Calculated properties

Compound; Symmetry; System; experiment; Method; Result
ScAuGe(202̄3) surface; P6₃mc, #186; -; -; DFT (LDA); surface energy 1.55 J/m2
MnFeGa; Pnma; (101) surface; -; DFT-r2SCAN; surface energy 1.74 J/m2
Ca₃Pd₇B₂; R3̄m, #166; -; -; DFT-r2SCAN; volume 16.6 Å³/atom
Zn3Te2S; P3m1; -; -; r2SCAN+rVV10; volume 25.2 Å³/atom
CsCl-type CaO; -; -; CaO (lime, Fm-3m): formation enthalpy -635.09 kJ/mol (298 K, calorimetry); DFT-r2SCAN; formation energy -2.74 eV/atom
Ba₄FeNbO₈; P2₁/c, #14; -; -; r2SCAN+U; volume 16.9 Å³/atom
Nb3GaSi; Cmmm; (221) surface; -; DFT-r2SCAN; surface energy 2.37 J/m2
Rh₂Pb₃; R3̄c, #167; -; -; DFT-r2SCAN; formation energy -0.10 eV/atom